beta-Ga$_2$O$_3$, Cl–Be complex (Cl$_\text{O}$–Be$_\text{Ga}$), ground-state configuration in each charge state | HSE06 (remark: the spin is unsure; the supercell may bias an open shell's anisotropy; a charge isn't stable at this strain; not checked against measurements) | ε(+2/+1) − E$_{VBM}$ at -2% biaxial (001) strain: 0.556 eV